Computed values

GaAs (F-43m) at a substitutional Zn doping level of 8.1×10²⁰ cm⁻³ (Ga-site dopant fraction x = 3.7%), periodic array of neutral dopants, at the undoped r2SCAN lattice, no spin-orbit coupling; HSE06 on r2SCAN geometries (remark: this method missed its lab check); computed ΔEg on doping (host-like band edges) -0.059 eV